| formula | system | method | remark | ²H quadrupole coupling constant C_Q [MHz] | asymmetry ηQ of the quadrupole coupling tensor |
|---|---|---|---|---|---|
| amorphous InGaZnO4 | H atom (neighbours In at 1.89 Å (which has 5 O), In at 1.90 Å (5 O); nearest O at 2.68 and 2.73 Å) at interstitial H (charge -1; as H on metal; nearest metals In at 1.9 Å, In at 1.9 Å, Ga at 2.8 Å, Ga at 2.8 Å and Zn at 3.2 Å) | LAK on r²SCAN geometries | such values missed their lab check, which had only other elements; a learned potential made the glass; usually not the lowest form at this charge; includes a lasting rearrangement of the glass | 0.071 | 0.15 |